Simulation summary

Crystal & Symmetry & Method & Energy of mixing from La3Tl3S3TeSe2 and Y3Tl3S3TeSe2 in the Cm structure [meV/atom] \\
\hline
La2YTl3S3TeSe2 & P1 & r2SCAN0 & 5.054 \\